formula	system	theory	remark	segregation energy at the most favorable site relative to the corresponding bulk RuAl site, negative if segregating [eV]
interstitial F at the Σ7 (321)[-111] symmetric tilt grain boundary in CsCl-type RuAl	solute coverage 1.0 atoms/nm²	r²SCAN	not checked against measurements	-2.19